Computed values

## monoclinic HfZr<sub>2</sub>C<sub>2</sub> [C2/m]
r²SCAN results
net magnetic moment μ: 0.00 μ_B/atom

## ordered inverse spinel Mg<sub>2</sub>TiO<sub>4</sub>
r²SCAN+U results
net magnetic moment μ: 0.00 μ_B/atom